First-principles data

dried a-SiO2 with strained, exposed Si atoms and 1.4 free OH groups per nm², C atom (bonded to 3 H and N; one of 6 alike) of intact adsorbed HfCp(NMe2)3, 0.69 nm⁻² coverage by HSE06 ΔSCF on r2SCAN+rVV10 geometries (remark: its lab check passed, but had no case like this; one small patch, and a learned potential made the glass; the surface is metastable, as it has a lower form; partly dissociated, with a bond stretched by over 18%) -> core-level C 1s binding energy (from the vacuum level of the adsorbate-free surface, calibrated to one measured line) 291.65 eV